α-cristobalite SiO2(101) with 4.9 single silanols per nm², band of the O-H stretch of OH bonded to Si (2 modes per cell) at the reacting site after the step La-O-H* + HfCl4 → La-O-HfCl3* + HCl (earlier: LaCp3 binds at O-H and loses Cp as CpH, then H2O replaces the grafted group's Cp with OH, releasing CpH (twice)), 1.6 nm² cell by r²SCAN+rVV10 (remark: not checked against measurements; the product may have lower forms) → infrared intensity per cell for polarization perpendicular to the surface 19 km/mol